A N–Zn defect pair (N(O)–Zn(Ga)) in indium gallium zinc oxide in P2/m (cation-ordered structure, O site coordinated by 2 Ga + 2 Zn (mean distance 2.03 Å), total magnetic moment 1 μB for q = -1 and 0 μB for q = -2) was studied in HSE06 (remark: the pair isn't bound at some charges), where its ΔQ (-1/-2) equals 4.83 amu^½ Å and its maximum atomic displacement between charge states -1 and -2 equals 0.37 Å.
An O atom (bonded to 4 Zn; 2.94 Å from the defect) at an O vacancy holding one H (charge +1; as H on metal; the missing O was bonded to 1 Ga and 2 Zn; nearest metals Zn at 1.7 Å, Zn at 1.8 Å, Ga at 2.9 Å, Zn at 3.0 Å and Zn at 3.5 Å) in gallium zinc oxide (amorphous, 1 Ga per 5 Zn) was studied in r²SCAN (remark: not checked against measurements; a learned potential made the glass; without the cell's charged background, about 0.2 eV higher per unit of positive charge; with the core hole its sign may differ), where its initial-state chemical shift of the O 1s binding energy from its mean in the defect-free film equals -0.18 eV and its O 1s binding energy shift in the initial-state approximation, relative to the same atom without the defect equals 0.06 eV.
Within r²SCAN, Y on Hf's site next to a vacancy of O in monoclinic HfO2 in P21/c (charge +1, on the O site with 3 Hf at 2.04 to 2.14 Å) is found to have a Bader atomic charge at a single O site (distance to defect centre: 2.1 Å) of -1.32 e, a Bader atomic charge at a single O site (distance to defect centre: 2.3 Å) of -1.32 e, a Bader atomic charge at a single O site (distance to defect centre: 2.4 Å) of -1.36 e, a Bader atomic charge at a single O site (distance to defect centre: 2.5 Å) of -1.36 e, a Bader atomic charge at a single O site (distance to defect centre: 2.8 Å) of -1.33 e and a Bader atomic charge at a single Hf site (distance to defect centre: 2.8 Å) of 2.59 e.
Within r2SCAN-D4//ωB97X-D3(BJ), the gas-phase protolysis Sn(CH3O)2Cl2 + CH3OH → Sn(CH3O)3Cl + HCl (remark: the same calculation in ωB97M-V missed its lab check on activation energies; the saddle lies below the separated products) is found to have an activation enthalpy at 298 K relative to the separated reactants on the singlet surface of 26.0 kJ/mol.
Within r²SCAN, an O atom (bonded to 4 In at 2.17 to 2.23 Å) in indium zinc oxide (amorphous, 5 In per 1 Zn) (defect-free quenched configuration #3) (remark: such values missed their lab check; a learned potential made the glass) is found to have a C_Q (e²qQ/h) of ¹⁷O of 1.47 MHz and an asymmetry η_Q of the quadrupole coupling tensor of 0.72.
Within optB86b-vdW on r2SCAN geometries, a substitutional Ag impurity at the Si site in titanium disilicide in Cmcm (most stable of the symmetry-inequivalent sites) (remark: not checked against measurements) is found to have a heat of solution of silver (references: bulk Ag and bulk Si) of 0.79 eV.
A B atom (bonded to 3 F, and to N of the surface) of intact adsorbed BF3 on bare AlN(10-10) (coverage 1.08 per nm²) was studied in HSE06 ΔSCF on r2SCAN+rVV10 geometries (remark: not checked against measurements; at best metastable, as a reacted form is lower; a bond of the surface opens), where its B 1s core-level shift with respect to B bound to 3 F atoms in gaseous BF3 equals -3.79 eV.
Within r²SCAN, an O atom (bonded to 1 In and 3 Zn at 1.88 to 2.15 Å) in indium zinc oxide (amorphous, 1 In per 5 Zn) (defect-free quenched configuration #6) (remark: such values missed their lab check; a learned potential made the glass) is found to have a C_Q (e²qQ/h) of ¹⁷O of 2.26 MHz and an asymmetry η_Q of the quadrupole coupling tensor of 0.87.
the gas-phase ion-pair formation e⁻ + PH(NEtMe)2 → PH(NEtMe)⁻ + NEtMe⁺ (rearranged) + e⁻ was studied in B2GP-PLYP-D3(BJ)//ωB97X-D3(BJ) (remark: not checked against measurements), where its thermochemical onset at 0 K equals 7.32 eV.
A substitutional Bi impurity at the Zn site in zinc monoxide (charge +2, spin 1/2, about C3v symmetry, nucleus: O with 4 Zn at 1.98 to 2.07 Å, 3.16 Å from the atom with the most spin) was studied in DD-PBE0 on HSE06 geometries, where its ¹⁷O isotropic hyperfine coupling constant equals -2.92 MHz, its ¹⁷O anisotropic HFCC A_aniso (A∥ = A_iso + 2A_aniso) equals -2.27 MHz, its ¹⁷O nuclear quadrupole coupling e²Qq/h equals 0.21 MHz and its ∫(ρ↑ − ρ↓) dV over the atom's Voronoi cell equals 0.011 electrons.
An O atom (bonded to 1 Ga and 3 Zn; to 1 Ga and 2 Zn without the defect; 3.88 Å from the defect) at an O vacancy holding one H (charge -1; as H on metal; the missing O was bonded to 2 Ga and 1 Zn; nearest metals Ga at 1.7 Å, Ga at 2.0 Å, Zn at 2.2 Å, Ga at 3.6 Å and Ga at 3.6 Å) in gallium zinc oxide (amorphous, 1 Ga per 1 Zn) was studied in LAK on r2SCAN geometries (remark: such values missed their lab check; a learned potential made the glass; metals trap two of the electrons), where its C_Q (e²qQ/h) of ¹⁷O equals 2.52 MHz.
A free-standing 1.43 nm thick (001) film of Ru2Al3 in I4/mmm (10 atomic layers, both faces Al-terminated and cut 1.26 Å above the next Ru layer) was studied in r²SCAN, where its optimized spacing between layers 1 and 2, counted from the top surface equals 1.161 Å, its optimized spacing between layers 2 and 3, counted from the top surface equals 1.556 Å and its optimized spacing between layers 3 and 4, counted from the top surface equals 1.486 Å.
Within r2SCAN on HSE06 geometries, a substitutional vanadium impurity at the Al site in alpha-aluminum(III) oxide (charge +1, spin 1/2, about C1 symmetry, nucleus: O with 1 V at 1.80 Å and 3 Al at 1.91 to 2.07 Å, 1.8 Å from the atom with the most spin) is found to have a ¹⁷O nuclear quadrupole coupling e²Qq/h of 1.66 MHz and a ∫(ρ↑ − ρ↓) dV over the atom's Voronoi cell of -0.030 electrons.
Within r2SCAN+rVV10 in VASP, a single Si adatom on monolayer 1T-SnS2 (remark: this method missed its lab check on barriers; may depend on the cell and k-mesh) is found to have a lowest hopping diffusion barrier of 0.325 eV.
Within PBEsol ΔSCF on r2SCAN+rVV10 geometries, an N atom (bonded to N and C) of intact adsorbed benzotriazole on bare (101) surface of anatase TiO2 (adsorbed at a surface density of 0.86 × 10¹⁴ per cm²) (remark: not checked against measurements) is found to have a core-level N 1s binding-energy shift (relative to N bonded to N and C in gaseous benzotriazole) of -0.26 eV.
the reaction AlCl* → Al* + Cl* on Al/Rh-terminated RhAl(110) precovered with 4.9 AlCl per nm² (surface cell area 1.01 nm²) was studied in harmonic transition-state theory on rev-vdW-DF2 (remark: this method missed its lab check on clean surfaces' barriers; the barrier may be too high, as the path starts above the reactants' lowest state; any barrier to entering the layer is left out), where its decadic logarithm of the reactive sticking coefficient at 300 °C in the absence of blocking by the layer equals 0.0.
Within HSE06, a N–Si defect pair (N(O)–Si(In)) in cubic diindium trioxide (charge-state-specific ground-state geometry) (remark: the supercell may bias an open shell's anisotropy; not checked against measurements) is found to have a min eig(P_ij), elastic dipole tensor, q = +3, E_F − E_VBM = 0 (positive for expansion) of -6.3 eV, a middle principal elastic dipole moment at charge +3, Fermi level at VBM (sign convention: positive expands the crystal) of -0.1 eV and a highest elastic dipole principal value for the defect with charge +3, Fermi level at the top of the valence band (expansion positive) of 7.3 eV.
Ca on Ga's site next to a vacancy of O in β-Ga2O3 in C2/m (on the O site with 3 Ga neighbours at a mean 1.91 Å and the Ga site with 6 O neighbours at a mean 2.00 Å, net spin 1 μB at charge 0 and 0 μB at charge -1, in a metastable form at charge -1) was studied in HSE06 (remark: one charge is never the lowest (negative U)), where its ε(0/-1) − E_v equals 3.20 eV and its E_c − ε(0/-1) equals 1.01 eV.
Within PBEsol on HSE06 geometries, C on Si's site next to Hf on Si's site in β-Si3N4 in P63/m (charge -3, spin 1/2, about C1 symmetry, nucleus: Si with 4 N at 1.70 to 1.74 Å, 2.6 Å from the atom with the most spin) (remark: the isotropic part lacks core polarization) is found to have an isotropic hyperfine interaction with the ²⁹Si nucleus of -93.0 MHz and a b(²⁹Si) (A∥ = a + 2b) of -3.41 MHz.
A substitutional P impurity at the C site paired with a substitutional vanadium impurity at the Si site in 4H-carborundum (charge-state-specific ground-state geometry) was studied in DD-r2SCAN (remark: not checked against measurements), where its lowest eigenvalue of the elastic dipole tensor in charge state 0 (positive for lattice expansion) equals 13.4 eV, its median of the three elastic dipole tensor eigenvalues for the defect with charge 0 (positive when the crystal tends to expand) equals 26.9 eV and its largest principal value of the elastic dipole tensor in charge state 0 (positive for lattice expansion) equals 26.9 eV.
Within rev-vdW-DF2 with HSE06 band edges, a substitutional Pd impurity at the B site in Al7BN8 in Cm (ordered alloy, elemental reference states for all atomic chemical potentials) (remark: not converged with the cell's size; not checked against measurements) is found to have a ΔH_f (E_F = E_VBM + E_g/2) of 4.08 eV and a favoured charge state with the Fermi energy at the middle of the band gap of -1 e.
Within TASK on r2SCAN geometries, Zn2SnO4 (P4122) with Hf at 3.12% of the Zn positions and a dopant density of 7.7×10^20 cm^-3 (periodic supercell, dopant charge state q = 0, site next to 6 O, undoped r2SCAN cell parameters, SOC not included) (remark: the same calculation in HSE06 missed its lab check) is found to have a theoretical bandgap shift of the undoped host with the same number of added electrons and a uniform compensating background of -0.054 eV, an optical bandgap increase of the undoped host with as many excess electrons in a homogeneous neutralizing background of 1.244 eV, a m*_opt (undoped host + jellium, same electron concentration) of 0.482 m₀ and a Drude plasma frequency of the pristine host with the same electron concentration and a uniform compensating background of 2.10 eV.
gaseous Ba(C11H21N2)2 (C11H21N2 has SMILES CC(=CC(C)=NC(C)C)[N-]C(C)C) (from the C2/c structure with 2 formula units per primitive unit cell, hypothetical, modelled on the Sr analogue's crystal packing) was studied in rev-vdW-DF2, where its lowest harmonic vibrational wavenumber equals 11 1/cm.
Within harmonic transition-state theory on optB88-vdW//rev-vdW-DF2, the reaction HfCp2Cl2* → Hf(cyclo[CCHCHCHCH])CpCl2* + H* on Hf/N-terminated HfN(100) (remark: the same calculation in rev-vdW-DF2 missed its lab check on barriers; the barrier may be too low, as DFT didn't follow the whole path) is found to have a log10 of the rate constant of the forward reaction in s⁻¹ at 200 °C of 9.8, a log10 of the rate constant of the forward reaction in s⁻¹ at 300 °C of 10.1, a log10 of the rate constant of the forward reaction in s⁻¹ at 400 °C of 10.4, a log10 of the site-normalized backward rate constant in s⁻¹ at unit coverages, 300 °C of -6.6 and a log10 of the probability of reaction per surface impingement from the gas at 300 °C of 0.0.